[r2SCAN+rVV10] AuSnTe in Pmn2_1: elastic constant (C11) = 102 GPa, elastic constant (C12) = 58.8 GPa, elastic constant (C13) = 48.8 GPa, elastic constant (C22) = 92.2 GPa, elastic constant (C23) = 67.6 GPa, elastic constant (C33) = 115 GPa
[r²SCAN] GeNi5 in C2/m: elastic constant (C11) = 317 GPa, elastic constant (C12) = 179 GPa, elastic constant (C13) = 136 GPa, elastic constant (C22) = 285 GPa, elastic constant (C23) = 165 GPa, elastic constant (C33) = 337 GPa